compound; space group; system; functional; remark; result
rutile SnO2; P42/mnm; vacancy of Sn, charge -4, atom: Sn with 6 O at 1.95 to 2.15 Å, 3.1 Å from the defect; PBEsol ΔSCF on r²SCAN geometries; such values missed their lab check, which had only other elements; core-level Sn 3d binding-energy shift (relative to the perfect crystal) -1.86 eV
diamond cubic silicon; -; nitrogen–tin complex (N_i–Sn_Si), charge -1, atom: Sn with 4 Si at 2.55 to 2.61 Å, part of the defect; r²SCAN ΔSCF; "such values missed their lab check, which had only other elements; one k-point can split like atoms by about 0.3 eV"; "core-level Sn 3d binding-energy shift (relative to Sn on Si's site at charge 0) -0.10 eV; initial-state part of the Sn 3d shift (relative to Sn on Si's site at charge 0) -0.10 eV; final-state (screening) part of the Sn 3d shift (relative to Sn on Si's site at charge 0) 0.00 eV"